{"formula": "orthorhombic Ge5 Ni3 Sr2", "sg": "Ibam, #72", "xc": "r2SCAN meta-GGA", "interband ε2 (0.5 eV)": 80, "interband ε2 (0.75 eV)": 49, "interband ε2 (1 eV)": 34, "interband ε2 (1.25 eV)": 25, "interband ε2 (1.5 eV)": 19, "interband ε2 (2 eV)": 12}
{"formula": "Ti4Nb4Rh", "sg": "I4/mmm", "xc": "r2SCAN meta-GGA", "interband ε2 (3 eV)": 18, "interband ε2 (5 eV)": 11}
{"formula": "tetragonal Au2 Ta3", "sg": "I4/mmm, #139", "xc": "r2SCAN meta-GGA", "interband ε2 (0.5 eV)": 44, "interband ε2 (0.75 eV)": 26, "interband ε2 (1 eV)": 22, "interband ε2 (1.25 eV)": 27, "interband ε2 (1.5 eV)": 25, "interband ε2 (2 eV)": 21}
{"formula": "orthorhombic Ag6 Au1 Ge1", "sg": "Amm2, #38", "xc": "r2SCAN meta-GGA", "interband ε2 (3 eV)": 5.2, "interband ε2 (5 eV)": 4.7}
{"formula": "cubic Ag1 Ca1 Ni4", "sg": "F-43m, #216", "xc": "r2SCAN meta-GGA", "interband ε2 (0.5 eV)": 100, "interband ε2 (0.75 eV)": 60, "interband ε2 (1 eV)": 43, "interband ε2 (1.25 eV)": 28, "interband ε2 (1.5 eV)": 25, "interband ε2 (2 eV)": 20}
{"formula": "orthorhombic Ag1 Al1", "sg": "Pmmn, #59", "xc": "r2SCAN meta-GGA", "interband ε2 (3 eV)": 14, "interband ε2 (5 eV)": 3.1}
{"formula": "orthorhombic Ca2 Ni1 Pt1 Sn4", "sg": "Amm2, #38", "xc": "r2SCAN meta-GGA", "interband ε2 (3 eV)": 14, "interband ε2 (5 eV)": 7.4}
{"formula": "cubic Ti1 W3", "sg": "Fm-3m, #225", "xc": "r2SCAN meta-GGA", "interband ε2 (0.5 eV)": 67, "interband ε2 (0.75 eV)": 26, "interband ε2 (1 eV)": 16, "interband ε2 (1.25 eV)": 20, "interband ε2 (1.5 eV)": 24, "interband ε2 (2 eV)": 21}